Within r²SCAN+rVV10, a free-standing brookite TiO2(010) slab with 6 cation layers (Miller indices referred to a 9.2 × 5.4 × 5.1 Å cell, 2 H2O adsorbed per 47 Å² surface cell on each side) (remark: not checked against measurements) is found to have a ⟨M–O⟩ bond length of 2-coordinated surface O atoms of 1.85 Å, an avg. Bader charge of surface O (CN = 2) of -1.11 e, a ⟨M–O⟩ bond length of 3-coordinated surface O atoms of 1.96 Å, an avg. Bader charge of surface O (CN = 3) of -1.18 e, a mean surface M–(μ_1-OH) distance of 1.88 Å and a mean net Bader charge of OH attached to 1 cation at the surface of -0.59 e.

a slab model of the antipolar orthorhombic Pbca HfO2 (100) surface (free-standing, 6 cation layers) (indexed with a = 10.0 Å, b = 5.2 Å, c = 5.0 Å, clean slab biaxially strained by -3%) was studied in r²SCAN+rVV10 (remark: not checked against measurements; it may have no barrier to the lower form; only metastable), where its average metal–oxygen bond distance for O bonded to 2 cations on the side with the higher vacuum level equals 2.00 Å, its average Bader charge of 2-fold cation-coordinated oxygen at the higher-vacuum-level surface equals -1.27 e, its average metal–oxygen bond distance for O bonded to 3 cations on the side with the higher vacuum level equals 2.09 Å and its average Bader charge of 3-fold cation-coordinated oxygen at the higher-vacuum-level surface equals -1.31 e.